Computed values

| Formula | System | Method | Remark | Energy of the heaped or upright form less the flat-lying form [eV] |
|---|---|---|---|---|
| Cu_3 on α-cristobalite SiO2(101) with 4.9 F/nm² | unreacted adsorbed state | rev-vdW-DF2 | the same calculation in r2SCAN+rVV10 missed its lab check; the flat form isn't level | -0.11 |
| W_4 on TiN(111):NH, with NH in all sites of the next N layer | unreacted adsorbed state | RPBE | the same calculation in r2SCAN+rVV10 missed its lab check; a larger cell may hold a lower, longer shape; rests on an intact structure that is metastable against reacting with the surface; an idealized termination | -4.01 |